Calculated properties

| compound | symmetry | system | theory | ⟨δ⟩ relative to Ru metal [mm/s] |
|---|---|---|---|---|
| rhombohedral Ta2Ru3Si2 | No. 160 | Mössbauer hyperfine parameters of 99Ru | r2SCAN | -0.22 |
| triclinic CsCoRuF6 | No. 2 | Mössbauer hyperfine parameters of 99Ru | r2SCAN | -0.78 |
| NbRu | Pmma | 99Ru Mössbauer spectrum | r2SCAN | 0.03 |
| orthorhombic Zr3TaRu4 | No. 47 | Mössbauer hyperfine parameters of 99Ru | r2SCAN | -0.05 |
| tetragonal Zr3Ru4Zn | No. 123 | Mössbauer hyperfine parameters of 99Ru | r2SCAN | -0.19 |
| rhombohedral Ta2Ru3Ge2 | No. 160 | Mössbauer hyperfine parameters of 99Ru | r2SCAN | -0.31 |
| rhombohedral V3Ru4Si | No. 166 | Mössbauer hyperfine parameters of 99Ru | r2SCAN | -0.11 |
| triclinic NiRu4Ir7 | No. 2 | Mössbauer hyperfine parameters of 99Ru | r2SCAN | -0.11 |
| monoclinic MgRuZn3 | No. 10 | Mössbauer hyperfine parameters of 99Ru | r2SCAN | -0.59 |
| tetragonal Hf5NbRu4 | No. 123 | Mössbauer hyperfine parameters of 99Ru | r2SCAN | -0.09 |
| TaRuS4 | Pmn21 | 99Ru Mössbauer spectrum | r2SCAN+rVV10 | -0.34 |
| LaY3Ru | Cm | 99Ru Mössbauer spectrum | r2SCAN | 0.19 |
| tetragonal Ba4Ru3O10 | No. 139 | Mössbauer hyperfine parameters of 99Ru | r2SCAN | -0.38 |
| tetragonal Hf5Ru4Ir | No. 123 | Mössbauer hyperfine parameters of 99Ru | r2SCAN | -0.11 |
| orthorhombic Nb5Ru6Sb | No. 71 | Mössbauer hyperfine parameters of 99Ru | r2SCAN | -0.13 |
| orthorhombic Y6Ru5In | No. 65 | Mössbauer hyperfine parameters of 99Ru | r2SCAN | -0.18 |
| orthorhombic Zr4Ru3Zn | No. 47 | Mössbauer hyperfine parameters of 99Ru | r2SCAN | 0.01 |
| monoclinic Na2RuO4 | No. 14 | Mössbauer hyperfine parameters of 99Ru | r2SCAN | 0.41 |
| orthorhombic Ru2RhPt | No. 51 | Mössbauer hyperfine parameters of 99Ru | r2SCAN | -0.03 |
| tetragonal Zr4TaRu5 | No. 123 | Mössbauer hyperfine parameters of 99Ru | r2SCAN | -0.05 |
| orthorhombic Ta3Ru4Sn | No. 47 | Mössbauer hyperfine parameters of 99Ru | r2SCAN | -0.20 |
| orthorhombic ScTa2Ru2 | No. 63 | Mössbauer hyperfine parameters of 99Ru | r2SCAN | -0.04 |
| Ru5Ga6 | Immm | 99Ru Mössbauer spectrum | r2SCAN | -0.57 |
| triclinic Bi4Ru6O19 | No. 1 | Mössbauer hyperfine parameters of 99Ru | r2SCAN | -0.08 |